First-principles data

Cs2HgNa2P2 (space group #166) was studied in BLYP+D3(BJ) (remark: doubtful), where its static dielectric constant equals 8.6.

IKO6Sr2 (space group #148) (ε_biax = +0.75% in the (11-20) plane) was studied in PBEsol, where its static dielectric constant equals 10.4.

Within PBEsol, Rb3AgI2 (space group Immm) is found to have a static dielectric constant of 6.1.

davemaoite (CaO3Si) (space group #221) (+2% [001] uniaxial strain) was studied in LDA, where its static dielectric constant equals 22.3. In the lab, unstrained CaO3Si (wollastonite, P-1) shows a static permittivity of 6 (at 10 kHz).

Within PBEsol, AlGaTe2 (space group #62) (remark: doubtful) is found to have a static dielectric constant of 26.4.

CdN6 (space group #5) was studied in PBEsol, where its static dielectric constant equals 8.0.

O6Pb2Ti (space group #162) was studied in PBEsol (remark: doubtful: two programs disagree under PBEsol), where its static dielectric constant equals 66.8.

Within r2SCAN, RbScO2 (space group P63/mmc) (at 3 GPa) is found to have a static dielectric constant of 15.2.

Within PBEsol, In2Al3As3P2 (space group R3m) (-0.5% biaxial strain in the (0001) plane) is found to have a static dielectric constant of 12.5.

CdMgTe4Zn2 (space group #160) was studied in r2SCAN, where its static dielectric constant equals 9.9.

Li5NBr2 (space group Immm) (at 8 GPa) was studied in PBEsol, where its static dielectric constant equals 6.8.

Within PBEsol, BaTe (space group Pm-3m) (-0.5% biaxial strain in the (001) plane) (remark: doubtful) is found to have a static dielectric constant of 28.4.